Within HSE06 hybrid DFT, a neutral Rb monovacancy in tetragonal Ca2KRbSb2 in P4mm, #99 (24-atom cell, from the pure elements) (remark: doubtful: it includes the strain energy of another functional's geometry) is found to have a defect formation energy of 2.36 eV.
A neutral Cr monovacancy in spinel mercury chromium selenide (28-atom cell, from the pure elements) was studied in HSE06 hybrid DFT (remark: doubtful: it includes the strain energy of another functional's geometry), where its defect formation energy equals 5.08 eV.
A neutral As-on-In antisite (site 1 of 5) in In5AlAs4Sb2 in P1 (24-atom cell, from the pure elements) was studied in r2SCAN meta-GGA, where its defect formation energy equals 1.92 eV.
Within r2SCAN+D3(BJ), a neutral Li interstitial defect in scheelite lutetium phosphate (24-atom cell, from the pure elements) (remark: doubtful: it includes the strain energy of another functional's geometry) is found to have a defect formation energy of 2.95 eV.
Within DFT (PBEsol), neutral Al on the P site in tetragonal ordered AlP0.25As0.75 in I-42m, #121 (64-atom cell, from the pure elements) is found to have a defect formation energy of 4.22 eV.
Neutral Ge on the Sn site (site 1 of 2) in orthorhombic SnSi2Ge3 in Pmm2, #25 (24-atom cell, from the pure elements) was studied in PET-OMat-S (machine-learned potential), where its defect formation energy equals -0.26 eV.
Within DFT-LDA, neutral Hg on the Zn site in orthorhombic ZnHg3S2Se2 in Cmm2, #35 (32-atom cell, from the pure elements) (remark: doubtful: it includes the strain energy of another functional's geometry) is found to have a defect formation energy of 0.89 eV.
A neutral O monovacancy (next to 2 Nb and 1 Zr) in monoclinic NbZrNO3 in P21, #4 (24-atom cell, from the pure elements) was studied in r2SCAN meta-GGA, where its defect formation energy equals 5.79 eV.
Neutral Ga on the B site in orthorhombic Ga2BN3 in Imm2, #44 (30-atom cell, from the pure elements) was studied in r2SCAN+D3(BJ) (remark: doubtful: it includes the strain energy of another functional's geometry), where its defect formation energy equals 0.75 eV.
Within PET-OMat-S (machine-learned potential), a neutral La vacancy in La2Ni2Sn in P4/mbm (30-atom cell, from the pure elements) is found to have a defect formation energy of 3.13 eV.
Within HSE06 hybrid DFT, a neutral Zn monovacancy (next to 1 Se and 3 Te) in trigonal Zn2CdSe2Te in P3m1, #156 (24-atom cell, from the pure elements) (remark: doubtful: it includes the strain energy of another functional's geometry) is found to have a defect formation energy of 3.36 eV.
A neutral F monovacancy in tetragonal AlBaSiF in P4/nmm, #129 (32-atom cell, from the pure elements) was studied in r2SCAN+rVV10, where its defect formation energy equals 5.79 eV.